Relaxed structures from a DFT study of Ti on C's site at the 30° Shockley partial in C (Fd-3m)

They can include metastable forms and reference structures, such as a clean host or a free molecule. Learned potentials proposed many of the starting structures, and made any amorphous part.

The defect in the dipole's cell (C575Ti, charge -2), relaxed in r2SCAN:
576
Lattice="13.4648 -12.3769 0.6472 12.7765 12.3769 -0.4994 0 0 10.0687" pbc="T T T"
C 7.854 5.914 -0.18
C 10.811 3.849 -0.057
C 16.616 4.385 -0.064
C 12.254 5.908 -0.055
C 16.606 5.916 -0.08
C 9.329 6.423 -0.116
C 18.051 6.437 -0.122
C 9.344 7.969 -0.106
C 10.816 8.485 -0.052
C 9.4 1.782 -0.022
C 13.772 1.8 0.019
C 10.846 2.308 -0.015
C 15.208 2.321 0.001
C 15.177 3.861 -0.035
C 12.265 4.367 -0.043
C 13.708 6.422 -0.049
C 13.717 7.962 -0.038
C 15.168 8.473 -0.044
C 10.854 10.034 -0.01
C 15.193 10.012 -0.011
C 12.33 10.547 0.023
C 8.115 -0.292 0.135
C 12.395 -0.262 0.089
C 9.506 0.237 0.079
C 13.827 0.256 0.073
C 8.14 -1.853 0.208
C 16.841 -1.788 0.182
C 18.367 -4.385 0.306
C 6.733 -3.939 0.315
C 6.733 -2.454 0.305
C 5.276 -4.425 0.377
C 19.829 -3.873 0.372
C 19.841 -2.328 0.357
C 21.38 -2.054 0.51
C 3.851 -1.857 0.467
Ti 21.03 -0.21 0.484
C 3.887 -0.28 0.557
C 2.508 0.252 0.618
C 2.629 1.816 0.738
C 25.887 -0.26 0.756
C 24.471 0.268 0.781
C 4.128 2.317 0.802
C 4.159 3.862 0.862
C 21.661 2.381 1.014
C 21.674 3.91 1.012
C 5.641 4.356 0.977
C 7.118 6.438 1.044
C 8.606 3.841 1.138
C 18.775 4.435 1.133
C 18.773 5.946 1.119
C 6.025 -0.435 1.202
C 7.182 1.744 1.155
C 20.19 1.945 1.193
C 8.637 2.294 1.188
C 17.36 2.351 1.233
C 12.999 3.854 1.228
C 17.34 3.888 1.19
C 10.069 4.362 1.178
C 14.445 4.372 1.221
C 10.061 5.907 1.164
C 14.434 5.91 1.207
C 11.525 6.423 1.196
C 15.881 6.426 1.19
C 11.536 7.968 1.209
C 15.886 7.958 1.195
C 13 8.481 1.229
C 14.564 -0.255 1.345
C 11.654 0.251 1.338
C 15.985 0.267 1.33
C 11.59 1.794 1.27
C 15.936 1.815 1.268
C 13.032 2.313 1.264
C 13.035 10.024 1.268
C 14.493 10.538 1.274
C 11.751 -10.538 1.378
C 13.207 -10.026 1.382
C 13.239 -8.483 1.428
C 14.7 -7.974 1.445
C 13.231 -3.859 1.444
C 13.197 -2.319 1.412
C 10.286 -1.815 1.421
C 14.637 -1.801 1.407
C 10.225 -0.272 1.363
C 18.818 -0.184 1.407
C 7.346 0.203 1.352
C 10.347 -7.959 1.472
C 10.35 -6.427 1.483
C 14.711 -6.43 1.466
C 11.798 -5.912 1.462
C 16.173 -5.921 1.497
C 11.786 -4.375 1.454
C 16.164 -4.373 1.49
C 8.884 -3.88 1.499
C 17.625 -3.854 1.529
C 8.859 -2.344 1.467
C 17.594 -2.304 1.489
C 19.058 -1.762 1.533
C 19.114 -6.457 1.619
C 7.452 -5.929 1.567
C 7.447 -4.413 1.56
C 6.007 -1.907 1.551
C 20.59 -4.379 1.686
C 4.554 -3.912 1.659
C 4.571 -2.39 1.671
C 22.084 -3.889 1.8
C 22.102 -2.338 1.824
C 4.738 0.214 1.792
C 20.017 0.554 1.791
C 23.595 -1.807 1.895
C 1.789 -0.27 1.857
C 0.375 0.259 1.889
C 23.703 -0.232 2.014
C 22.33 0.363 2.113
C 4.864 1.766 2.057
C 22.386 1.88 2.221
C 6.384 2.247 2.303
C 6.383 3.822 2.285
C 20.952 4.435 2.304
C 7.855 5.913 2.339
C 19.478 2.504 2.425
C 19.484 3.975 2.386
C 7.857 4.352 2.356
C 16.604 5.922 2.439
C 9.329 6.423 2.405
C 18.049 6.446 2.398
C 9.341 7.971 2.418
C 9.392 1.78 2.498
C 13.77 1.801 2.538
C 18.063 1.87 2.506
C 10.843 2.306 2.504
C 15.202 2.324 2.521
C 10.81 3.848 2.461
C 15.174 3.864 2.483
C 12.264 4.367 2.475
C 16.613 4.391 2.456
C 12.254 5.909 2.462
C 13.709 6.423 2.468
C 13.719 7.964 2.479
C 10.813 8.488 2.464
C 15.173 8.476 2.472
C 10.845 10.038 2.504
C 15.205 10.017 2.504
C 12.323 10.548 2.538
C 13.916 -10.549 2.625
C 12.397 -0.261 2.607
C 16.682 -0.243 2.626
C 9.467 0.239 2.609
C 13.824 0.257 2.592
C 18.05 0.287 2.604
C 11.047 -10.001 2.673
C 15.386 -10.035 2.651
C 11.071 -8.469 2.709
C 15.423 -8.492 2.704
C 12.52 -7.962 2.698
C 12.527 -6.424 2.716
C 13.98 -5.913 2.72
C 9.615 -4.385 2.746
C 13.967 -4.373 2.713
C 11.054 -3.864 2.713
C 15.419 -3.859 2.726
C 11.023 -2.325 2.681
C 15.381 -2.317 2.691
C 8.118 -1.834 2.73
C 12.457 -1.805 2.66
C 16.822 -1.79 2.704
C 8.024 -0.301 2.663
C 16.897 -7.988 2.754
C 8.18 -6.43 2.801
C 16.909 -6.436 2.775
C 9.625 -5.914 2.756
C 18.38 -5.925 2.841
C 18.378 -4.361 2.827
C 6.714 -3.894 2.837
C 6.7 -2.351 2.826
C 5.272 -4.411 2.897
C 19.854 -3.831 2.893
C 19.852 -2.251 2.877
C 3.885 -1.857 2.981
C 21.385 -1.756 3.077
C 3.992 -0.3 3.062
C 2.554 0.247 3.118
C 2.641 1.812 3.249
C 25.876 -0.261 3.273
C 21.567 -0.181 3.31
C 24.461 0.267 3.299
C 20.2 0.486 3.283
C 4.134 2.31 3.314
C 4.163 3.861 3.376
C 21.67 2.422 3.513
C 21.68 3.931 3.535
C 5.643 4.357 3.492
C 20.227 1.963 3.61
C 18.77 5.951 3.644
C 7.12 6.446 3.558
C 7.16 1.737 3.682
C 8.63 2.288 3.707
C 8.602 3.837 3.656
C 13 3.854 3.746
C 17.336 3.893 3.714
C 10.068 4.36 3.696
C 14.444 4.372 3.74
C 18.771 4.446 3.66
C 10.061 5.906 3.68
C 14.434 5.909 3.726
C 11.525 6.423 3.712
C 15.879 6.426 3.709
C 11.537 7.97 3.724
C 15.884 7.956 3.715
C 13 8.48 3.744
C 18.915 -0.188 3.83
C 11.657 0.251 3.849
C 11.592 1.794 3.787
C 15.929 1.817 3.792
C 13.032 2.313 3.783
C 17.352 2.355 3.756
C 13.035 10.024 3.781
C 14.496 10.538 3.786
C 11.75 -10.539 3.896
C 13.206 -10.025 3.9
C 13.238 -8.482 3.945
C 13.195 -2.319 3.932
C 10.287 -1.815 3.933
C 14.633 -1.8 3.928
C 10.232 -0.271 3.872
C 14.553 -0.255 3.873
C 7.271 0.201 3.937
C 15.967 0.266 3.859
C 14.7 -7.972 3.963
C 10.35 -7.949 3.99
C 10.353 -6.422 4.001
C 14.711 -6.428 3.983
C 11.799 -5.91 3.98
C 16.175 -5.917 4.015
C 11.786 -4.374 3.972
C 16.166 -4.368 4.006
C 8.885 -3.88 4.011
C 13.231 -3.859 3.963
C 17.631 -3.843 4.046
C 8.861 -2.344 3.979
C 17.599 -2.29 4.003
C 19.068 -1.733 4.034
C 19.117 -6.452 4.135
C 7.451 -5.927 4.078
C 7.448 -4.412 4.068
C 20.593 -4.362 4.198
C 4.55 -3.915 4.184
C 4.561 -2.397 4.209
C 5.983 -1.904 4.162
C 22.076 -3.865 4.301
C 22.104 -2.309 4.35
C 23.604 -1.812 4.419
C 1.798 -0.271 4.362
C 4.662 0.22 4.374
C 0.379 0.258 4.393
C 5.971 -0.432 4.524
C 23.711 -0.247 4.535
C 22.291 0.288 4.591
C 4.844 1.776 4.585
C 22.363 1.856 4.711
C 6.377 2.259 4.822
C 6.38 3.827 4.803
C 20.953 4.431 4.819
C 19.519 2.41 4.903
C 19.502 3.927 4.886
C 7.856 4.354 4.872
C 7.855 5.917 4.853
C 9.327 6.428 4.915
C 18.049 6.441 4.919
C 9.339 7.983 4.927
C 9.401 1.781 5.013
C 18.106 1.845 5.001
C 10.846 2.307 5.02
C 15.204 2.323 5.041
C 10.812 3.847 4.977
C 15.175 3.863 5.003
C 12.265 4.366 4.992
C 16.614 4.388 4.976
C 12.255 5.908 4.978
C 16.605 5.919 4.959
C 13.709 6.422 4.985
C 13.718 7.962 4.995
C 10.816 8.488 4.979
C 15.168 8.473 4.99
C 10.855 10.032 5.024
C 15.194 10.011 5.022
C 13.918 -10.55 5.138
C 12.393 -0.262 5.129
C 16.74 -0.236 5.115
C 9.506 0.237 5.114
C 13.822 0.256 5.114
C 18.168 0.295 5.077
C 13.77 1.801 5.058
C 12.331 10.546 5.054
C 11.038 -10.018 5.183
C 15.389 -10.036 5.165
C 11.065 -8.476 5.226
C 15.424 -8.492 5.219
C 12.518 -7.966 5.216
C 12.526 -6.426 5.233
C 13.98 -5.913 5.237
C 13.969 -4.372 5.23
C 11.053 -3.863 5.231
C 15.423 -3.855 5.243
C 11.02 -2.324 5.2
C 15.388 -2.312 5.207
C 8.14 -1.853 5.243
C 12.455 -1.805 5.179
C 16.836 -1.782 5.214
C 8.115 -0.292 5.17
C 16.898 -7.989 5.27
C 8.177 -6.427 5.321
C 16.91 -6.436 5.29
C 9.624 -5.914 5.274
C 9.613 -4.383 5.264
C 18.38 -4.358 5.341
C 6.733 -2.453 5.34
C 18.381 -5.923 5.356
C 5.276 -4.423 5.416
C 6.733 -3.938 5.352
C 19.855 -3.826 5.407
C 19.858 -2.246 5.39
C 3.852 -1.858 5.5
C 21.386 -1.767 5.607
C 3.889 -0.28 5.589
C 2.512 0.251 5.649
C 25.884 -0.263 5.783
C 21.531 -0.213 5.819
C 24.462 0.264 5.813
C 2.632 1.817 5.771
C 4.13 2.318 5.835
C 4.16 3.864 5.896
C 21.667 2.386 6.015
C 21.678 3.91 6.044
C 5.642 4.358 6.009
C 20.245 0.416 6.065
C 20.244 1.874 6.119
C 7.12 6.444 6.073
C 6.026 -0.435 6.236
C 7.182 1.744 6.189
C 8.637 2.293 6.221
C 8.606 3.839 6.171
C 17.349 3.879 6.225
C 10.07 4.36 6.209
C 18.785 4.415 6.168
C 10.063 5.903 6.192
C 14.435 5.909 6.243
C 18.777 5.935 6.158
C 11.526 6.421 6.227
C 15.881 6.425 6.227
C 11.54 7.965 6.24
C 15.886 7.957 6.231
C 18.963 -0.201 6.347
C 11.591 1.793 6.307
C 15.95 1.812 6.303
C 13.033 2.313 6.301
C 17.378 2.34 6.263
C 13 3.854 6.264
C 14.446 4.372 6.257
C 13.003 8.478 6.26
C 13.04 10.021 6.299
C 14.497 10.537 6.305
C 11.749 -10.543 6.41
C 13.207 -10.029 6.414
C 13.199 -2.318 6.449
C 14.642 -1.799 6.443
C 10.225 -0.272 6.4
C 14.577 -0.255 6.385
C 7.346 0.203 6.387
C 11.655 0.25 6.375
C 16.009 0.267 6.363
C 13.238 -8.485 6.461
C 10.347 -7.959 6.506
C 14.701 -7.974 6.479
C 10.351 -6.427 6.518
C 14.712 -6.429 6.5
C 11.798 -5.912 6.497
C 16.176 -5.917 6.531
C 11.787 -4.375 6.489
C 16.168 -4.368 6.522
C 8.884 -3.881 6.535
C 13.232 -3.859 6.479
C 8.859 -2.344 6.502
C 17.607 -2.291 6.516
C 10.286 -1.815 6.457
C 19.073 -1.739 6.546
C 7.452 -5.932 6.604
C 7.447 -4.414 6.597
C 17.633 -3.843 6.56
C 6.008 -1.907 6.586
C 19.117 -6.452 6.651
C 20.594 -4.364 6.712
C 4.554 -3.912 6.696
C 4.571 -2.39 6.707
C 22.08 -3.874 6.815
C 4.739 0.215 6.826
C 22.113 -2.321 6.864
C 23.616 -1.819 6.936
C 1.797 -0.27 6.884
C 0.389 0.257 6.913
C 23.739 -0.256 7.053
C 22.323 0.278 7.07
C 4.865 1.766 7.091
C 22.372 1.846 7.213
C 6.384 2.247 7.336
C 6.383 3.821 7.318
C 20.957 4.417 7.333
C 19.527 2.394 7.423
C 19.509 3.908 7.405
C 7.856 4.351 7.387
C 7.855 5.911 7.368
C 9.332 6.415 7.425
C 18.054 6.436 7.433
C 9.347 7.953 7.432
C 9.392 1.78 7.533
C 18.118 1.835 7.521
C 10.843 2.306 7.538
C 10.81 3.848 7.495
C 15.18 3.86 7.518
C 12.264 4.366 7.509
C 16.621 4.383 7.489
C 12.255 5.908 7.496
C 16.608 5.916 7.474
C 13.709 6.423 7.503
C 13.72 7.964 7.513
C 10.821 8.478 7.493
C 15.173 8.475 7.507
C 10.862 10.022 7.54
C 15.206 10.017 7.538
C 12.403 -0.262 7.643
C 16.762 -0.241 7.64
C 9.466 0.239 7.644
C 13.836 0.256 7.627
C 18.187 0.286 7.602
C 13.777 1.8 7.573
C 15.213 2.32 7.554
C 12.337 10.542 7.569
C 13.921 -10.55 7.655
C 11.043 -10.023 7.699
C 15.389 -10.035 7.683
C 11.066 -8.48 7.742
C 15.424 -8.492 7.737
C 12.518 -7.967 7.732
C 12.526 -6.427 7.749
C 13.97 -4.372 7.747
C 11.055 -3.865 7.748
C 11.024 -2.326 7.716
C 15.392 -2.312 7.723
C 12.459 -1.805 7.695
C 16.843 -1.785 7.731
C 8.023 -0.301 7.698
C 16.898 -7.988 7.787
C 8.179 -6.44 7.835
C 16.91 -6.436 7.807
C 9.625 -5.919 7.79
C 13.981 -5.914 7.753
C 9.615 -4.387 7.78
C 15.425 -3.856 7.759
C 8.117 -1.835 7.765
C 18.38 -5.925 7.872
C 5.274 -4.416 7.932
C 18.38 -4.361 7.857
C 6.714 -3.896 7.872
C 19.856 -3.833 7.922
C 6.7 -2.352 7.861
C 19.863 -2.253 7.901
C 3.886 -1.857 8.016
C 21.403 -1.787 8.112
C 3.992 -0.3 8.096
C 2.556 0.247 8.151
C 25.907 -0.265 8.29
C 21.593 -0.212 8.297
C 24.514 0.256 8.318
C 2.642 1.811 8.283
C 4.134 2.309 8.348
C 4.162 3.859 8.41
C 21.677 2.394 8.535
C 5.642 4.354 8.525
C 21.682 3.912 8.561
C 7.117 6.436 8.589
C 7.16 1.737 8.716
C 20.251 1.899 8.66
C 8.63 2.288 8.741
C 8.602 3.837 8.69
C 17.35 3.877 8.742
C 10.068 4.36 8.729
C 18.786 4.409 8.685
C 10.061 5.905 8.713
C 18.779 5.931 8.672
C 11.526 6.422 8.746
C 15.881 6.424 8.742
C 15.885 7.955 8.749
C 20.304 0.438 8.782
C 11.593 1.794 8.82
C 15.95 1.81 8.82
C 13.035 2.313 8.815
C 17.378 2.338 8.78
C 13.001 3.854 8.779
C 14.447 4.371 8.772
C 14.434 5.908 8.759
C 11.538 7.966 8.759
C 13.002 8.48 8.779
C 13.039 10.023 8.817
C 14.498 10.538 8.822
C 11.763 -10.546 8.925
C 13.211 -10.026 8.93
C 10.232 -0.271 8.906
C 14.578 -0.256 8.901
C 18.959 -0.201 8.887
C 11.659 0.25 8.882
C 16.01 0.265 8.881
C 13.24 -8.483 8.978
C 10.349 -7.958 9.023
C 14.701 -7.973 8.996
C 10.352 -6.427 9.034
C 14.711 -6.429 9.017
C 11.799 -5.912 9.014
C 16.174 -5.919 9.048
C 11.787 -4.375 9.006
C 16.167 -4.37 9.039
C 8.884 -3.882 9.045
C 13.233 -3.859 8.996
C 8.861 -2.345 9.013
C 13.2 -2.318 8.965
C 17.605 -2.298 9.034
C 10.287 -1.816 8.967
C 14.643 -1.8 8.959
C 7.269 0.201 8.971
C 7.453 -5.936 9.109
C 7.448 -4.416 9.101
C 17.63 -3.852 9.078
C 19.071 -1.758 9.063
C 19.114 -6.459 9.167
C 20.591 -4.383 9.224
C 4.55 -3.916 9.216
C 4.561 -2.397 9.243
C 5.982 -1.904 9.196
C 22.094 -3.915 9.305
C 22.12 -2.395 9.356
C 23.622 -1.832 9.446
C 1.801 -0.27 9.398
C 4.66 0.22 9.41
C 0.385 0.258 9.428
C 23.786 -0.258 9.544
C 22.486 0.334 9.452
C 5.97 -0.432 9.559
C 4.843 1.775 9.62
C 22.403 1.837 9.711
C 6.38 3.825 9.838
C 6.376 2.258 9.857
C 19.505 3.916 9.933
C 7.856 4.353 9.907
C 20.954 4.42 9.853
C 18.104 1.842 10.044
C 19.514 2.394 9.969
C 18.173 0.299 10.138
C 13.92 -10.55 10.172
C 11.052 -10.01 10.216
C 15.389 -10.037 10.2
C 12.52 -7.964 10.249
C 11.021 -2.325 10.233
C 15.39 -2.313 10.241
C 12.456 -1.805 10.211
C 16.75 -0.241 10.161
C 11.07 -8.475 10.259
C 15.423 -8.494 10.253
C 16.895 -7.993 10.304
C 12.527 -6.426 10.267
C 16.906 -6.444 10.324
C 9.623 -5.918 10.307
C 13.981 -5.913 10.271
C 9.612 -4.386 10.297
C 13.97 -4.372 10.264
C 11.053 -3.864 10.265
C 15.424 -3.857 10.277
C 8.177 -6.434 10.352
C 18.372 -5.938 10.39
